In2GaP3(010) (space group Imm2), 18.2 Å slab / DFT-LDA / ionisation energy 5.20 eV
Zr2Ni2In(100) (space group P4/mbm), 3.6 Å slab / DFT (PBEsol) / average DOS within approximately ±0.2 eV of the Fermi level 1.194 states/eV per atom
GdInN2(11-20) (space group R-3m), 5.2 Å slab / DFT (PBE) / total magnetic moment per atom 1.74 μB per atom
Ni2GeSi(010) (space group Pmc21), 16.9 Å slab / BLYP / vacuum work function 3.83 eV
zinc selenide / DFT (PBEsol) / calculated min. direct gap 1.255 eV; vs measured: band gap = 2.7 eV (bulk)
In2CTe (space group R3m), neutral In-on-Te antisite, biaxially strained by -1% in the (0001) plane (ordered-cell indices), supercell of 28 atoms, chemical potentials of the pure elements / SevenNet-0 (machine-learned potential) / defect formation enthalpy ΔHf 0.76 eV
In3GaP2As2 (space group Pm) / PET-OMAD-S (machine-learned potential) / vt (polycrystal) 2.384 km s⁻¹ / θD from the mean sound velocity 269.7 K
HfB2, (11-20) film, about 8 Å thick, with Lu for the outermost Hf / rev-vdW-DF2 / average DOS within approximately ±0.2 eV of the Fermi level 0.338 states/eV per atom
NaNbO3 (space group R3c), (11-20) surface, 5.5 Å film / DFT (PBEsol) / ionisation energy 5.82 eV
ScInN2, (010) film, about 8 Å thick ({110} on the underlying cubic axes), with Al for the outermost Sc / DFT (PBE) / calculated E_gap 0.00 eV
SnSSe (space group C2/m) / r2SCAN+D3(BJ) / cell volume per atom 24.7 Å³ per atom
Na3Li3Bi2 (space group P-6m2), Se on the Bi site (next to 2 Li and 9 Na), 1 out of 6 / DFT (PBE) / lattice parameter a 5.097 Å / lattice constant c 9.369 Å / ⟨d⟩ from the doped site to its 11 NNs 3.210 Å / atomic volume change ΔΩ/Ω0 -1.906 %